polar orthorhombic (Pca21) HfO2 with Y on 6.25% of the cation sites and Nb on 6.25% of the cation sites, stress-free, one quasi-random Hf28Y2Nb2O64 cell by HSE06 (remark: not checked against measurements) => arithmetic mean of the Voigt and Reuss bulk moduli 209 GPa, isotropic aggregate shear modulus, (GV + GR)/2 113 GPa
otherwise clean Si(001)-2×1, strained by +1.5% in its plane, reaction SiH2Cl* → SiH2* + Cl* (decomposition of an adsorbed fragment; the group's Cl moves to a surface Si atom that is three or more bonds from its site, and its Si atom bonds to a surface Si atom that is two bonds from its site) at the two atoms of one dimer (Si-SiH2Cl and Si-Cl), 2.44 nm² cell by RPBE//r2SCAN+rVV10 (remark: r2SCAN+rVV10 missed its lab check on barriers; a bare dimer is flat rather than buckled in some state; on this stretched face a flat dimer may be lower; the path was followed in a higher electronic state) => Ea from the start of the path 0.93 eV, reverse activation energy 1.29 eV, max(Ej − Ei) over all states i and later states j of the reaction path 1.01 eV
In2O3 (Ia-3) with Hf on 6.25% of the In sites (1.9×10²¹ cm⁻³), periodic array of neutral dopants, site beside 6 O, at the undoped r2SCAN lattice, a competing form, moved to the site beside 6 O, site symmetry -3 by r2SCAN (remark: not checked against measurements) => energy relative to the preferred form with site symmetry 2 0.16 eV, average Hf nearest-neighbor distance 2.091 Å, Hf offset from the regular lattice position 0.00 Å
aqueous H₂O₂ oxidation of the Ge–H bond in the SiGe model cluster GeH(SiH₃)(OH)–H, microsolvated by 3 additional waters, 1 mol/L etchant, concerted oxidation by r2SCAN-D4/SMD//B3LYP-D4 (remark: this method missed its lab check) => Gibbs free energy of the reactant complex relative to the separated reactants at 25 °C 16.6 kJ/mol, transition-state free energy at 25 °C referenced to infinitely separated reactants (Ge–O and H–O bonds formed, Ge–H and O–O bonds broken, 4 H transferred) 82.9 kJ/mol, ΔG of the product complex vs. separated reactants (25 °C) -365.6 kJ/mol
bare copper(111), reaction Hf(OtBu)4 → C16H35HfO4* + H* (by C-H scission; Hf(OtBu)4 = tetrakis(tert-butoxo)hafnium), lateral cell area 1.48 nm², under 10 Pa of gas by transition-state theory on optB88-vdW//r2SCAN+rVV10 (remark: r2SCAN+rVV10 missed its lab check on sticking probabilities) => Arrhenius activation energy for reaction from the adsorbed state (250 °C) 1.28 eV, log10 of the rate constant from the adsorbed state in s⁻¹ at 250 °C 0.3, log10(k_−1/s⁻¹) for the reverse step at 250 °C 7.9, log10 of the reactive uptake coefficient at 250 °C -9.3
gaseous CH2ClBr, name: bromochloromethane by ωB97M-V//ωB97X-D3(BJ) => vertical ionisation energy (VIE) 10.70 eV, IE_ad 10.44 eV
free-standing Hf₀.₅Zr₀.₅O₂ slab (parent phase: monoclinic P21/c, orientation: (010), cation layers: 6), Hf and Zr ordered in alternating planes, 1 × (O → 2 F) per face per 27 Å² surface cell by r2SCAN+rVV10 (remark: not checked against measurements) => bond length averaged over cation layer 1 counting inward from the surface with the higher vacuum level E_vac 2.092 Å, bond length averaged over cation layer 2 counting inward from the surface with the higher vacuum level E_vac 2.131 Å, bond length averaged over cation layer 3 counting inward from the surface with the higher vacuum level E_vac 2.135 Å, bond length averaged over cation layer 4 counting inward from the surface with the higher vacuum level E_vac 2.135 Å, bond length averaged over cation layer 5 counting inward from the surface with the higher vacuum level E_vac 2.135 Å, bond length averaged over cation layer 6 counting inward from the surface with the higher vacuum level E_vac 2.094 Å
H interstitial near the interfaces of a Hf₀.₅Zr₀.₅O₂/SiO₂/Si(001) gate stack, 1.5 Å into the amorphous Hf0.5Zr0.5O2 from interface 3, the second interface of SiO2 with Hf0.5Zr0.5O2, bonded to 1 O at charge +1, bonded to 1 Hf at charge -1 by TASK (remark: one site in one model; shallow levels aren't counted) => ground-state charge state in the p-type limit (EF at the Si VBM) 1 e, q at EF = E_CBM of Si -1 e